Calculations on Ag4Ca3Mg2 (C2/m) with r2SCAN yield a V/N of 25.0 A^3/atom. With r2SCAN+rVV10, we obtain for MnS4Ta (Pmn2_1) (remark: metallic, and in good metals electrons carry most of the heat) a B/G ratio of 1.59, a longitudinal wave velocity of 3.76 km s⁻¹, a transverse acoustic velocity of 2.20 km s⁻¹, an average sound velocity of 2.44 km s⁻¹, a θ_Debye of 271 K and a minimum lattice contribution to the thermal conductivity of 0.63 W/m·K. With r2SCAN, we obtain for Mg2NbPd3 (P4/mmm) an average imaginary part of the interband relative permittivity (800–2500 nm) of 42. With r2SCAN+U, we obtain for LaFeO4 (I41/amd) an electron effective mass in the ab plane of 2.0 m0 and an electron mass parallel to the c-axis of 3.2 m0. With r2SCAN+rVV10 shifted to the HSE06 gap, we obtain for C8H17N3O4S2 (P2_1) an index of refraction along b at a wavelength of 589 nm of 1.61, a 589 nm refractive index along an indicatrix axis inclined at 3° to a of 1.65 and a refractive index (589 nm, nearly ⊥ ab plane) of 1.67. With r2SCAN, we obtain for TaMo3 (Imma) a hyperbolic bandwidth of 0.00 eV and an average imaginary part of the interband relative permittivity (800–2500 nm) of 45. With GW (G0W0@r2SCAN), we obtain for Cu2ZnSnS4 (P-42c) a quasi-particle pole strength at the valence band top of 0.68 and a Z factor at the conduction band edge of 0.75. With r2SCAN, we obtain for H6LaNaNi (P3m1) a total magnetic moment per atom of 0.00 μB per atom. Calculations on Y4Ni3C5 (C2/m) with r2SCAN yield an unscreened plasma energy of the conduction electrons of 2.30 eV, a smallest eigenvalue of the unscreened plasma frequency tensor of 1.59 eV, a lowest plasmon excitation energy of 14.14 eV, a fraction of incident sunlight absorbed by an opaque specimen of 51 %, a light transmittance τv of a 10 nm layer of 42 % and a hyperbolic bandwidth of 0.00 eV. Calculations on InRh2Ta (P4/mmm) with r2SCAN yield a nearest-neighbour Rh–Ta distance of 2.74 angstrom and a nearest-neighbour Rh–In distance of 2.83 angstrom. With r2SCAN, we obtain for Hf2Zn3Zr (P4/mmm) a shear modulus of 54.5 GPa, a Young's modulus E of 142 GPa, a negative ratio of transverse to axial strain of 0.31, a theoretical density of 9.98 g/cm³, a bulk modulus of 122 GPa and a universal anisotropic index of 1.7. With r2SCAN+rVV10, we obtain for Cl8PaRbTl2 (P2/m) an average Bader volume of Rb of 29.4 Å3, an average Bader volume of Tl of 33.0 Å3, an average Bader volume of Pa of 17.7 Å3 and an average Bader volume of Cl of 33.0 Å3.